Computed values

surface dissociation step O2(ad) → 2 O(ad) on ruthenium(0001) with a pre-existing oxygen coverage of 5.9 atoms per nm², in-plane cell area 1.02 nm² by rev-vdW-DF2 (remark: this method missed its lab check on clean surfaces' barriers; no saddle, as the path falls straight to the products; the top lies below the separated reactants or products) -> maximum energy along the proposed reaction path, relative to the adsorbed reactant -0.03 eV, proposed-path E_max relative to infinitely separated product adsorbates 2.78 eV
reaction IrO(EtCp)* → IrO* + (EtCp)* on Ir(211) by rev-vdW-DF2 (remark: this method missed its lab check; no saddle, as the path falls straight to the products) -> maximum energy along the proposed reaction path, relative to the adsorbed reactant 0.11 eV
the reaction BI3* → BI2* + I* on Mo(111) by optB88-vdW//rev-vdW-DF2 (remark: the same calculation in rev-vdW-DF2 missed its lab check; no saddle was found on the path; a reactant or product has no intact minimum; further bonds break past the saddle) -> maximum energy along the proposed reaction path, relative to the adsorbed reactant 0.02 eV, top of the proposed energy profile, with the gas-phase reactant as the zero of energy -2.44 eV
surface reaction Al(CH3CH(CH2)CH3)I2(ads) → AlI2(ads) + CH3CH(CH2)CH3(ads) on the Al termination of Al3Ta(110) by optB88-vdW//rev-vdW-DF2 (remark: the same calculation in rev-vdW-DF2 missed its lab check; no saddle was found on the path; the top lies below the separated reactants or products) -> maximum energy along the proposed reaction path, relative to the adsorbed reactant 0.31 eV, top of the proposed energy profile, with the gas-phase reactant as the zero of energy -2.04 eV
the reaction Ta(N(CH3)2)5* → Ta(N(CH3)2)4* + N(CH3)2* on N-terminated ε-TaN(10-11) by optB88-vdW//rev-vdW-DF2 (remark: the same calculation in rev-vdW-DF2 missed its lab check; no saddle, as the path falls straight to the products) -> maximum energy along the proposed reaction path, relative to the adsorbed reactant 0.01 eV, top of the proposed energy profile, with the gas-phase reactant as the zero of energy -2.82 eV
decomposition of surface-bound POF3 to surface-bound PF2O and fluorine adatom on Rh(111) by r²SCAN+rVV10//rev-vdW-DF2 (remark: the same calculation in rev-vdW-DF2 missed its lab check; no saddle, as the path falls straight to the products; the slab's lower magnetic state isn't used; the top lies below the separated reactants or products) -> maximum energy along the proposed reaction path, relative to the adsorbed reactant -0.06 eV, top of the proposed energy profile, with the gas-phase reactant as the zero of energy -0.75 eV
SiH2Cl2(ads) → SiHCl2(ads) + H(ads) on Si-terminated C54-phase TiSi2(111) by RPBE//rev-vdW-DF2 (remark: no saddle, as the path falls straight to the products; the reactant is unbound in this method, so this means little; the top lies below the separated reactants or products) -> maximum energy along the proposed reaction path, relative to the adsorbed reactant -0.12 eV
the reaction Mo(CH3C(CH2)(CH3)N)* → Mo* + CH3C(CH2)(CH3)N* on Si-terminated tetragonal MoSi2(112) by rev-vdW-DF2 (remark: this method missed its lab check; no saddle, and the path may rise further) -> maximum energy along the proposed reaction path, relative to the adsorbed reactant 0.88 eV
reaction Co(tmeda)(C2H5)Cl* → Co(tmeda)Cl* + C2H5* on Al/Co-terminated CoAl(110), tmeda: tetramethylethylenediamine by RPBE//rev-vdW-DF2 (remark: the program warned about an electronic state; a lower path, on which other bonds change too, may exist; no saddle, as the path falls straight to the products) -> maximum energy along the proposed reaction path, relative to the adsorbed reactant 0.12 eV
reaction Al(N(CH3)2)(CH3)2* → Al(N(CH3)2)(CH3)* + CH3* on Al-terminated γ-TiAl(110) by optB88-vdW//rev-vdW-DF2 (remark: the same calculation in rev-vdW-DF2 missed its lab check; no saddle was found on the path; the top lies below the separated reactants or products) -> maximum energy along the proposed reaction path, relative to the adsorbed reactant -0.05 eV, top of the proposed energy profile, with the gas-phase reactant as the zero of energy -1.81 eV